Calculated properties

An In atom (bonded to 6 O; 2.72 Å from the defect) at an O vacancy holding two H (charge +2; as one H on metal and a hydroxyl; the missing O was bonded to 2 In and 1 Ga; nearest metals Ga at 1.8 Å, In at 2.3 Å, In at 2.4 Å, Ga at 3.2 Å and In at 3.4 Å) in a-InGaZnO4 at a low density of 5.24 g/cm³ was studied in LAK on r²SCAN geometries (remark: such values missed their lab check, which had only other elements; a learned potential made the glass), where its QCC C_Q for In-115 equals -269 MHz.